First-principles data

Within r²SCAN+rVV10, the band of the N-C stretch of CH2 bonded to C and N (mixed with the C-C stretch of CH3 bonded to C; the lower in wavenumber of 2 such; 2 modes per cell) at the reacting site after the step Hf(NEtMe)4 → Hf(NEtMe)3* + NEtMe* on bare Si(100), with buckled dimers (p(2×2)) (1.2 nm² cell) (remark: the product may have lower forms) is found to have a harmonic wavenumber of the band's lowest mode of 851 cm-1 and a harmonic wavenumber of the band's highest mode of 864 cm-1.

Within r²SCAN+rVV10, the band of the rock of CH3 bonded to N (the highest in wavenumber of 3 such; 3 modes per cell) at the reacting site after the step Zr-O-H* + Hf(NMe2)4 → Zr-O-Hf(NMe2)3* + HNMe2 (earlier: ZrCl4 binds at O-H and loses Cl as HCl, then H2O replaces the grafted group's Cl with OH, releasing HCl (three times)) on alpha-cristobalite SiO2 (101) surface carrying 4.9 × 10¹⁴ single silanols/cm² (lateral cell size 1.6 nm²) (remark: such values missed their lab check in r2SCAN+rVV10; the product may have lower forms) is found to have a harmonic wavenumber of the band's lowest mode of 1253 cm-1 and a harmonic wavenumber of the band's highest mode of 1282 cm-1.

The band of the N-C stretch of CH2 bonded to C and N (mixed with the N-C stretch of CH3 bonded to N; the higher in wavenumber of 2 such; 3 modes per cell) at the reacting site after the step N-H* + Hf(NEtMe)4 → N-Hf(NEtMe)3* + HNEtMe on β-Si3N4(0001) with 6.0 NH2/nm² and 6.0 NH/nm² (lateral cell size 1.5 nm²) was studied in r²SCAN+rVV10 (remark: such values missed their lab check in r2SCAN+rVV10; the product may have lower forms), where its harmonic wavenumber of the band's lowest mode equals 1154 cm-1, its harmonic wavenumber of the band's highest mode equals 1165 cm-1, its harmonic wavenumber (as seen by a field normal to the surface) equals 1165 cm-1 and its harmonic wavenumber (as seen by a field parallel to the surface) equals 1157 cm-1.

Within r²SCAN+rVV10, the band of the antisymmetric deformation of GeH3 bonded to Ir (2 modes per cell) at the reacting site after the step GeH4 → GeH3* + H* on pristine Ir(111) (lateral cell size 1.0 nm²) (remark: such values missed their lab check in r2SCAN+rVV10; the product may have lower forms) is found to have a harmonic wavenumber of the band's lowest mode of 857 cm-1 and a harmonic wavenumber of the band's highest mode of 862 cm-1.

The band of the antisymmetric deformation of CH3 bonded to Sn (6 modes per cell) at the reacting site before the step O-SnMe3* + H2O → O-SnMe2(OH)* + CH4 (earlier: SnMe4 binds at O-H and loses Me as CH4) on amorphous InGaZnO4 with a surface OH density of 6.9 nm⁻² (lateral cell size 1.2 nm²) was studied in r²SCAN+rVV10 (remark: such values missed their lab check in r2SCAN+rVV10; one small patch, and a learned potential made the glass), where its harmonic wavenumber of the band's lowest mode equals 1429 cm-1, its harmonic wavenumber of the band's highest mode equals 1458 cm-1, its harmonic wavenumber (as seen by a field normal to the surface) equals 1448 cm-1 and its harmonic wavenumber (as seen by a field parallel to the surface) equals 1436 cm-1.